Relaxed structures from a DFT study of Si on As's site at the Al core of the 30° Shockley partial in AlAs (F-43m)

They can include metastable forms and reference structures, such as a clean host or a free molecule. Learned potentials proposed many of the starting structures, and made any amorphous part.

The defect in the dipole's cell (Al288As287Si, charge -1), relaxed in r2SCAN:
576
Lattice="21.4726 -19.6914 0.9582 20.3661 19.6914 -0.876 0 0 16.0645" pbc="T T T"
As 12.51 9.401 -0.379
Al 14.843 10.218 -0.263
Al 28.774 10.247 -0.309
As 17.216 6.133 -0.21
As 24.188 6.136 -0.167
Al 19.537 6.95 -0.172
Al 26.493 6.964 -0.213
As 19.513 9.409 -0.191
As 26.467 9.413 -0.227
Al 21.833 10.229 -0.18
As 14.868 12.685 -0.245
As 21.837 12.686 -0.15
Al 17.199 13.509 -0.168
Al 24.155 13.51 -0.174
As 21.95 2.857 -0.087
Al 24.251 3.682 -0.099
As 17.252 15.971 -0.093
As 24.18 15.965 -0.099
Al 19.585 16.804 -0.057
Al 22.092 0.402 0.037
Al 26.89 -2.878 0.244
Al 13.013 -2.918 0.254
As 29.337 -6.964 0.388
As 31.688 -3.614 0.391
Al 10.754 -6.303 0.459
Al 31.666 -6.105 0.477
As 10.779 -3.9 0.464
As 8.407 -7.009 0.597
Al 6.125 -2.884 0.726
Al 34.048 -2.814 0.794
As 6.175 -0.423 0.928
As 41.196 -0.421 1.041
Al 3.926 0.428 0.972
Al 38.906 0.414 1.076
As 34.187 -0.359 1.163
As 4.233 2.879 1.208
Al 6.611 3.644 1.294
As 6.656 6.12 1.38
Al 34.542 3.764 1.467
As 34.584 6.207 1.519
Al 9.002 6.91 1.546
Al 11.344 10.248 1.605
As 11.441 2.797 1.651
As 32.231 3.027 1.653
As 13.706 6.125 1.701
Al 29.945 7.03 1.681
As 29.939 9.464 1.685
As 9.6 -0.633 1.77
Al 13.759 3.659 1.773
As 20.711 6.136 1.844
As 27.658 6.153 1.79
Al 16.034 6.944 1.783
Al 23.024 6.955 1.841
As 16.021 9.407 1.756
As 22.996 9.41 1.825
Al 18.346 10.227 1.814
Al 25.31 10.233 1.79
As 18.36 12.688 1.841
As 25.307 12.684 1.818
As 18.467 2.861 1.887
As 25.413 2.86 1.918
Al 20.777 3.679 1.91
Al 27.707 3.699 1.867
Al 20.684 13.51 1.865
As 20.725 15.969 1.94
Al 23.047 16.806 1.927
As 30.069 -0.434 1.98
Al 11.803 0.367 2.001
Al 18.634 0.407 2.037
As 16.348 -0.421 2.052
As 23.247 -0.424 2.067
Al 25.54 0.405 2.055
As 18.738 -16.817 2.187
Al 21.059 -15.985 2.158
As 21.135 -13.524 2.238
As 21.08 -3.693 2.186
Al 16.45 -2.875 2.19
Al 23.392 -2.88 2.194
Al 16.529 -12.682 2.301
Al 23.462 -12.707 2.253
As 16.531 -10.23 2.332
As 23.486 -10.246 2.28
Al 18.846 -9.418 2.283
Al 25.817 -9.442 2.33
As 18.823 -6.963 2.268
As 25.808 -6.978 2.299
Al 14.194 -6.167 2.33
Al 21.138 -6.15 2.251
As 14.163 -3.717 2.269
As 28.09 -3.7 2.284
Al 30.41 -2.847 2.323
Al 32.21 0.666 2.296
Al 28.135 -6.163 2.371
Al 9.594 -3.02 2.418
As 30.494 -10.294 2.464
Al 11.907 -9.466 2.452
As 11.907 -7.04 2.466
As 32.837 -6.958 2.514
Al 7.253 -6.185 2.624
Al 35.181 -6.166 2.71
As 7.264 -3.742 2.691
As 35.234 -3.7 2.784
Al 37.589 -2.888 2.887
As 2.77 -0.421 2.946
Al 7.547 0.333 2.891
Al 0.501 0.422 2.993
As 37.801 -0.431 3.088
Al 35.508 0.379 3.151
As 7.83 2.786 3.288
As 35.66 2.857 3.426
Al 33.431 7.026 3.545
Al 10.199 3.567 3.607
As 10.182 6.062 3.58
As 12.513 9.408 3.635
Al 31.142 3.837 3.697
As 31.105 6.267 3.677
Al 12.508 6.927 3.686
Al 28.778 10.261 3.71
As 14.961 2.856 3.818
As 17.218 6.136 3.807
Al 19.538 6.953 3.844
Al 26.497 6.971 3.801
As 19.516 9.412 3.825
As 26.471 9.422 3.79
Al 14.847 10.224 3.752
Al 21.836 10.233 3.835
As 14.87 12.692 3.769
Al 24.161 13.518 3.838
As 21.948 2.859 3.933
As 28.892 2.866 3.854
Al 17.278 3.677 3.875
Al 24.251 3.683 3.918
As 24.191 6.139 3.852
As 21.843 12.691 3.864
Al 17.205 13.507 3.853
As 17.261 15.969 3.936
As 24.197 15.973 3.906
Al 15.154 0.402 4.029
Al 28.999 0.392 4.027
Al 19.597 16.803 3.968
As 12.879 -0.435 4.079
As 19.785 -0.415 4.071
As 26.702 -0.423 4.082
Al 22.085 0.404 4.063
As 22.208 -16.809 4.154
Al 17.598 -15.989 4.212
Al 24.55 -15.986 4.175
As 17.602 -3.687 4.214
As 24.577 -3.699 4.221
Al 19.906 -2.87 4.183
As 17.669 -13.526 4.291
As 24.623 -13.523 4.259
Al 19.986 -12.704 4.256
Al 26.968 -12.732 4.334
As 26.996 -10.258 4.347
As 20.003 -10.243 4.286
Al 15.373 -9.41 4.349
Al 22.324 -9.428 4.286
As 15.349 -6.96 4.343
As 22.309 -6.968 4.266
Al 24.631 -6.159 4.293
Al 17.657 -6.142 4.276
Al 12.979 -2.89 4.258
Al 26.895 -2.875 4.261
Al 29.332 -9.443 4.449
As 29.344 -6.96 4.399
As 10.715 -3.771 4.448
As 31.702 -3.597 4.389
As 13.063 -10.226 4.458
Al 10.732 -6.2 4.461
Al 31.672 -6.094 4.488
As 8.409 -6.99 4.613
Al 6.146 -2.867 4.732
Al 34.087 -2.865 4.798
As 6.232 -0.408 4.857
Al 3.967 0.422 4.939
Al 32.289 0.672 4.897
As 41.225 -0.424 5.087
Al 38.94 0.413 5.126
As 34.427 -0.449 5.193
As 4.247 2.876 5.21
Al 6.63 3.629 5.289
As 6.663 6.111 5.381
Al 34.578 3.773 5.455
As 34.599 6.214 5.521
Al 9.006 6.911 5.557
Al 11.344 10.249 5.621
As 9.456 -0.552 5.736
As 11.434 2.805 5.678
As 32.294 3 5.67
As 13.705 6.128 5.719
Al 29.952 7.034 5.701
As 29.94 9.474 5.71
Al 13.746 3.661 5.795
Al 27.719 3.7 5.843
As 27.664 6.157 5.803
Al 16.033 6.946 5.799
As 16.023 9.409 5.771
As 22.995 9.414 5.841
Al 18.349 10.228 5.83
Al 25.309 10.24 5.805
As 25.306 12.69 5.833
As 18.459 2.862 5.907
As 25.424 2.863 5.93
Al 20.77 3.679 5.926
As 20.708 6.137 5.862
Al 23.022 6.958 5.856
As 18.368 12.69 5.859
Al 20.694 13.514 5.882
Al 23.078 16.811 5.941
As 30.305 -0.361 6.027
As 20.749 15.973 5.96
As 16.292 -0.41 6.078
As 23.261 -0.42 6.087
Al 11.635 0.354 6.052
Al 18.594 0.407 6.056
Al 25.559 0.407 6.074
As 18.747 -16.815 6.201
Al 21.069 -15.985 6.175
As 21.082 -3.689 6.201
Al 16.418 -2.865 6.209
Al 23.396 -2.877 6.209
As 21.142 -13.523 6.255
Al 16.542 -12.674 6.312
Al 23.469 -12.705 6.27
As 16.537 -10.224 6.345
As 23.495 -10.242 6.295
Al 18.851 -9.413 6.298
Al 25.825 -9.433 6.342
As 18.826 -6.958 6.282
As 25.823 -6.965 6.313
Al 14.172 -6.137 6.349
Al 21.14 -6.146 6.266
As 14.12 -3.686 6.29
As 28.127 -3.675 6.292
Al 30.453 -2.807 6.329
Al 28.153 -6.145 6.382
Al 9.543 -2.851 6.435
As 30.495 -10.293 6.478
Al 11.888 -9.401 6.471
As 11.865 -6.955 6.489
As 32.836 -6.956 6.528
Al 7.25 -6.17 6.637
Al 35.184 -6.182 6.734
As 7.262 -3.735 6.702
As 35.239 -3.718 6.814
Al 37.591 -2.89 6.914
Al 7.543 0.371 6.867
As 2.859 -0.416 6.963
Al 0.572 0.417 7.019
As 37.808 -0.429 7.134
Al 35.544 0.451 7.171
As 7.807 2.819 7.314
As 35.685 2.9 7.439
Al 33.436 7.027 7.54
Al 10.18 3.58 7.617
As 10.178 6.072 7.599
Al 31.131 3.775 7.672
As 31.125 6.218 7.685
Al 12.506 6.926 7.704
As 12.513 9.408 7.652
Al 28.776 10.279 7.726
As 14.947 2.856 7.839
As 17.212 6.136 7.825
Al 26.496 6.975 7.81
As 19.515 9.413 7.843
As 26.472 9.428 7.804
Al 14.849 10.217 7.77
As 14.876 12.681 7.79
As 21.948 2.86 7.945
As 28.872 2.892 7.867
Al 17.266 3.675 7.895
Al 24.252 3.688 7.924
As 24.19 6.143 7.865
Al 19.533 6.953 7.861
Al 21.836 10.236 7.852
As 21.848 12.695 7.883
Al 17.207 13.506 7.87
Al 24.168 13.524 7.858
As 24.213 15.981 7.933
Al 29.074 0.448 7.992
As 17.267 15.968 7.956
Al 19.606 16.802 7.983
As 12.782 -0.419 8.13
As 19.78 -0.415 8.072
As 26.779 -0.414 8.084
Al 15.083 0.402 8.066
Al 22.08 0.405 8.07
As 22.225 -16.811 8.168
Al 17.631 -15.976 8.232
Al 24.566 -15.992 8.183
As 17.594 -3.687 8.219
As 24.594 -3.69 8.232
Al 19.9 -2.87 8.193
As 17.68 -13.516 8.306
As 24.631 -13.528 8.273
Al 19.997 -12.698 8.273
Al 26.973 -12.73 8.336
As 20.011 -10.238 8.3
Al 22.332 -9.423 8.3
As 15.342 -6.957 8.347
As 22.317 -6.963 8.279
Al 24.641 -6.152 8.306
Al 17.652 -6.141 8.286
Al 12.934 -2.865 8.294
Al 26.917 -2.873 8.266
As 26.997 -10.257 8.358
Al 15.371 -9.407 8.358
As 29.342 -6.961 8.415
As 31.691 -3.611 8.409
As 13.056 -10.22 8.452
Al 29.332 -9.445 8.464
Al 10.691 -6.1 8.501
Al 31.671 -6.108 8.509
As 10.631 -3.644 8.507
As 8.399 -6.971 8.633
Al 6.172 -2.876 8.752
Al 34.063 -2.898 8.816
As 6.357 -0.419 8.889
Al 4.061 0.413 8.973
As 34.357 -0.436 9.124
As 41.255 -0.426 9.095
Al 38.972 0.417 9.148
As 4.252 2.875 9.229
Al 6.612 3.671 9.3
As 6.657 6.141 9.398
Al 34.612 3.786 9.479
As 34.595 6.221 9.526
Al 9.004 6.917 9.576
Al 11.344 10.246 9.638
Al 32.329 0.643 9.733
As 11.402 2.79 9.694
As 32.289 3.032 9.705
As 13.696 6.116 9.739
Al 29.955 7.024 9.698
As 29.941 9.465 9.712
Al 13.726 3.644 9.814
As 27.662 6.163 9.814
Al 16.025 6.94 9.819
As 16.018 9.405 9.793
Al 18.345 10.227 9.848
Al 25.309 10.241 9.821
As 18.457 2.861 9.92
As 25.416 2.862 9.939
Al 20.768 3.68 9.938
Al 27.701 3.711 9.866
As 20.707 6.137 9.876
Al 23.02 6.959 9.87
As 22.995 9.414 9.857
As 18.365 12.69 9.879
As 25.309 12.692 9.855
Al 20.692 13.514 9.899
As 20.747 15.974 9.981
Al 23.076 16.813 9.962
As 16.298 -0.417 10.073
As 23.274 -0.42 10.082
As 30.208 -0.411 10.101
Al 18.595 0.405 10.057
Al 25.575 0.408 10.064
As 18.763 -16.811 10.223
Al 21.084 -15.986 10.191
As 21.087 -3.689 10.208
Al 16.414 -2.87 10.217
Al 23.401 -2.876 10.218
Al 11.589 0.348 10.162
As 21.148 -13.523 10.272
Al 16.546 -12.674 10.326
Al 23.475 -12.707 10.283
As 23.495 -10.243 10.311
Al 18.852 -9.413 10.309
As 18.828 -6.959 10.29
As 25.819 -6.969 10.329
Al 21.143 -6.146 10.278
As 14.117 -3.696 10.294
As 28.116 -3.684 10.312
As 16.537 -10.225 10.352
Al 25.826 -9.437 10.356
Al 28.148 -6.156 10.401
Al 14.172 -6.144 10.358
Al 30.455 -2.881 10.38
As 30.494 -10.29 10.497
Al 11.887 -9.407 10.467
As 11.863 -6.96 10.477
As 32.835 -6.963 10.548
Al 9.56 -2.844 10.627
Al 7.253 -6.166 10.665
Al 35.181 -6.179 10.745
As 7.269 -3.727 10.743
As 35.223 -3.723 10.831
Al 37.573 -2.889 10.924
As 2.869 -0.413 10.971
Al 0.571 0.414 11.036
Al 7.488 0.401 10.958
As 37.778 -0.424 11.113
Al 35.5 0.45 11.213
As 9.646 -0.525 11.275
As 7.767 2.853 11.324
As 35.69 2.91 11.457
Al 10.152 3.568 11.631
As 10.171 6.065 11.618
Al 33.44 7.018 11.556
Al 31.095 3.813 11.728
As 31.114 6.241 11.696
Al 12.499 6.92 11.722
As 12.51 9.403 11.671
Al 28.777 10.257 11.738
As 17.212 6.132 11.841
Al 26.492 6.973 11.826
As 26.469 9.422 11.819
Al 14.842 10.224 11.789
As 14.865 12.693 11.811
As 14.952 2.842 11.853
As 28.848 2.893 11.884
Al 17.267 3.673 11.91
Al 24.245 3.686 11.938
As 24.188 6.14 11.878
Al 19.533 6.95 11.877
As 19.513 9.409 11.859
Al 21.834 10.232 11.868
As 21.843 12.689 11.9
Al 17.198 13.512 11.886
Al 24.161 13.517 11.876
As 21.946 2.858 11.955
As 17.25 15.976 11.971
As 24.2 15.974 11.955
Al 19.589 16.806 11.997
As 19.791 -0.418 12.069
As 26.725 -0.425 12.101
Al 15.168 0.389 12.098
Al 22.087 0.402 12.067
Al 28.996 0.45 12.077
As 22.223 -16.814 12.192
Al 17.633 -15.968 12.248
Al 24.562 -15.996 12.203
As 17.603 -3.693 12.222
As 24.585 -3.696 12.248
Al 19.906 -2.873 12.201
As 12.896 -0.443 12.164
As 17.68 -13.51 12.322
As 24.627 -13.531 12.291
Al 19.998 -12.696 12.287
As 20.008 -10.237 12.315
Al 22.33 -9.425 12.315
As 22.313 -6.965 12.294
Al 24.636 -6.158 12.323
Al 17.657 -6.147 12.295
Al 12.977 -2.891 12.326
Al 26.907 -2.882 12.291
Al 26.966 -12.727 12.359
As 26.99 -10.257 12.379
As 13.061 -10.235 12.447
Al 15.374 -9.417 12.369
As 15.349 -6.969 12.351
As 29.329 -6.973 12.435
As 31.678 -3.647 12.441
Al 29.325 -9.452 12.483
Al 10.73 -6.204 12.538
Al 31.658 -6.128 12.529
As 8.407 -6.995 12.649
As 10.708 -3.777 12.573
Al 6.151 -2.875 12.775
Al 34.036 -2.845 12.824
As 6.271 -0.413 12.942
Al 3.998 0.419 13.019
Si 34.259 -0.43 13.089
As 41.206 -0.419 13.1
Al 38.902 0.408 13.164
As 4.237 2.878 13.257
Al 6.597 3.675 13.325
As 6.651 6.142 13.423
Al 34.585 3.773 13.501
As 34.587 6.214 13.548
Al 32.255 0.662 13.624
Al 9.001 6.915 13.593
As 11.386 2.756 13.703
As 32.251 3.057 13.727
Al 29.946 7.021 13.725
As 29.94 9.456 13.729
Al 11.343 10.246 13.656
Al 13.723 3.621 13.825
As 13.689 6.098 13.753
As 27.653 6.162 13.83
Al 16.019 6.931 13.833
As 16.014 9.397 13.806
Al 25.306 10.227 13.838
As 18.469 2.86 13.933
Al 27.684 3.713 13.894
As 20.71 6.135 13.892
Al 23.022 6.954 13.887
As 22.992 9.407 13.873
Al 18.341 10.222 13.862
As 18.359 12.684 13.89
As 25.298 12.676 13.871
Al 20.684 13.509 13.913
As 25.401 2.86 13.954
Al 20.777 3.679 13.955
As 20.731 15.968 13.99
Al 23.055 16.808 13.977
As 16.377 -0.428 14.092
As 23.241 -0.426 14.095
As 30.157 -0.4 14.119
Al 11.6 0.311 14.135
Al 18.651 0.407 14.076
Al 25.529 0.405 14.084
As 18.743 -16.818 14.244
Al 21.067 -15.989 14.21
As 21.08 -3.693 14.223
Al 16.452 -2.882 14.234
Al 23.392 -2.881 14.235
As 21.139 -13.526 14.289
Al 16.536 -12.678 14.345
Al 23.467 -12.709 14.3
As 23.49 -10.246 14.328
Al 18.848 -9.416 14.326
As 18.823 -6.962 14.307
As 25.813 -6.972 14.349
Al 21.138 -6.15 14.294
As 14.166 -3.727 14.309
As 28.107 -3.685 14.336
As 16.532 -10.228 14.37
Al 25.821 -9.44 14.378
Al 14.197 -6.174 14.375
Al 28.142 -6.157 14.421
Al 30.441 -2.86 14.389
As 30.493 -10.292 14.515
Al 11.907 -9.474 14.486
As 11.911 -7.05 14.494
As 32.834 -6.963 14.567
Al 9.561 -3.024 14.635
Al 7.244 -6.201 14.676
Al 35.174 -6.158 14.771
As 7.238 -3.762 14.758
As 35.206 -3.694 14.85
Al 37.554 -2.874 14.939
As 2.809 -0.418 14.993
Al 0.529 0.418 15.04
Al 7.345 0.404 15.02
As 37.678 -0.406 15.143
As 9.535 -0.626 15.25
Al 35.348 0.45 15.178
As 7.772 2.836 15.342
As 35.65 2.898 15.494
Al 10.168 3.564 15.65
As 10.171 6.059 15.632
Al 33.434 7 15.588
As 31.104 6.241 15.72
Al 12.501 6.918 15.734
Al 31.079 3.809 15.757
As 14.965 2.845 15.863
As 28.829 2.893 15.899
Al 17.28 3.675 15.921
As 12.963 -0.465 16.093
As 19.8 -0.419 16.107
As 26.673 -0.425 16.109
Al 15.215 0.395 16.074
Al 28.94 0.446 16.067
As 22.213 -16.812 16.208
Al 24.551 -15.988 16.225
Al 19.914 -2.874 16.225
Al 17.598 -15.981 16.266
As 17.665 -13.519 16.341
As 24.623 -13.525 16.309
Al 19.984 -12.701 16.303
As 20 -10.241 16.333
Al 22.322 -9.429 16.332
As 22.305 -6.968 16.312
Al 17.663 -6.151 16.319
Al 24.628 -6.161 16.341
As 17.614 -3.697 16.252
As 24.572 -3.7 16.266
Al 26.965 -12.731 16.386
As 26.992 -10.259 16.399
Al 15.374 -9.425 16.393
As 15.357 -6.977 16.381
As 13.066 -10.255 16.487
Al 29.328 -9.446 16.5
